Computed values

Compound	System	Method	Remark	Result
Ga–Br pair (neutral atoms, isolated)	lowest-lying state found, classical elastic scattering, repulsive part of the interaction, Br initially at rest, vs. Ga lab kinetic energy	scalar-relativistic r²SCAN	not checked against measurements	nuclear stopping cross-section εn at an incident energy of 187 eV 365 eV Å²; nuclear stopping cross-section εn at an incident energy of 562 eV 680 eV Å²; nuclear stopping cross-section εn at an incident energy of 1873 eV 1280 eV Å²; nuclear stopping cross-section εn at an incident energy of 5618 eV 1980 eV Å²
He–Tl pair (neutral atoms, isolated)	lowest-lying state found, classical elastic scattering, repulsive part of the interaction, Tl initially at rest, vs. He lab kinetic energy	scalar-relativistic r²SCAN	not checked against measurements	nuclear stopping cross-section εn at an incident energy of 102 eV 7.40 eV Å²; nuclear stopping cross-section εn at an incident energy of 306 eV 11.3 eV Å²; nuclear stopping cross-section εn at an incident energy of 1020 eV 16.2 eV Å²; nuclear stopping cross-section εn at an incident energy of 3059 eV 19.3 eV Å²
Fe–Ni pair (neutral atoms, isolated)	lowest-lying state found, classical elastic scattering, repulsive part of the interaction, Ni initially at rest, vs. Fe lab kinetic energy	scalar-relativistic r²SCAN	not checked against measurements	nuclear stopping cross-section εn at an incident energy of 195 eV 301 eV Å²; nuclear stopping cross-section εn at an incident energy of 585 eV 563 eV Å²; nuclear stopping cross-section εn at an incident energy of 1951 eV 1020 eV Å²; nuclear stopping cross-section εn at an incident energy of 5854 eV 1630 eV Å²
an isolated pair of neutral Ge and Bi atoms	lowest electronic state found, classical scattering by the repulsive part of the potential, Bi striking Ge at rest, by laboratory energy	scalar-relativistic r²SCAN	not checked against measurements	nuclear stopping cross-section εn at an incident energy of 388 eV 740 eV Å²; nuclear stopping cross-section εn at an incident energy of 1163 eV 1440 eV Å²; nuclear stopping cross-section εn at an incident energy of 3877 eV 2760 eV Å²; nuclear stopping cross-section εn at an incident energy of 11632 eV 4540 eV Å²
isolated neutral Kr–Kr diatomic system	lowest electronic state found, classical scattering by the repulsive part of the potential, Kr striking Kr at rest, by laboratory energy	scalar-relativistic r²SCAN	this method missed its lab check on noble gases' repulsion below 80 eV	nuclear stopping cross-section εn at an incident energy of 200 eV 517 eV Å²; nuclear stopping cross-section εn at an incident energy of 600 eV 887 eV Å²; nuclear stopping cross-section εn at an incident energy of 2000 eV 1510 eV Å²; nuclear stopping cross-section εn at an incident energy of 6000 eV 2370 eV Å²
C–I pair (neutral atoms, isolated)	lowest-lying state found, classical elastic scattering, repulsive part of the interaction, C initially at rest, vs. I lab kinetic energy	scalar-relativistic r²SCAN	not checked against measurements	nuclear stopping cross-section εn at an incident energy of 1157 eV 563 eV Å²; nuclear stopping cross-section εn at an incident energy of 3470 eV 941 eV Å²; nuclear stopping cross-section εn at an incident energy of 11566 eV 1470 eV Å²; nuclear stopping cross-section εn at an incident energy of 34697 eV 1890 eV Å²
C–Cu pair (neutral atoms, isolated)	lowest-lying state found, classical elastic scattering, repulsive part of the interaction, C initially at rest, vs. Cu lab kinetic energy	scalar-relativistic r²SCAN	not checked against measurements	nuclear stopping cross-section εn at an incident energy of 629 eV 314 eV Å²; nuclear stopping cross-section εn at an incident energy of 1887 eV 543 eV Å²; nuclear stopping cross-section εn at an incident energy of 6291 eV 873 eV Å²; nuclear stopping cross-section εn at an incident energy of 18872 eV 1080 eV Å²
H–Mn pair (neutral atoms, isolated)	lowest-lying state found, classical elastic scattering, repulsive part of the interaction, H initially at rest, vs. Mn lab kinetic energy	scalar-relativistic r²SCAN	not checked against measurements	nuclear stopping cross-section εn at an incident energy of 5550 eV 151 eV Å²; nuclear stopping cross-section εn at an incident energy of 16651 eV 208 eV Å²; nuclear stopping cross-section εn at an incident energy of 55502 eV 234 eV Å²; nuclear stopping cross-section εn at an incident energy of 166506 eV 197 eV Å²